Computed values

1. CoFeMgSc3 (space group I4/mmm, No. 139): HISS (remark: doubtful: the cells may be in different spin or electronic states, so their differences needn't come from the stated change) V/N 17.8 Å³ per atom
2. ordered RbGa0.5Al0.5O2 (space group I-4, No. 82): PBEsol static εr 9.3
3. InAl3P3As (space group P3m1): r2SCAN+D3(BJ) heat of formation -0.58 eV per atom
4. SrSnSeO6 (space group P312): HSE06 theoretical E_gap 4.36 eV